First-principles data

compound, symmetry, theory, calculated band gap [eV]
triclinic K₈HC₁₃O(OH)₇, No. 2, HSE06 hybrid DFT, 0.2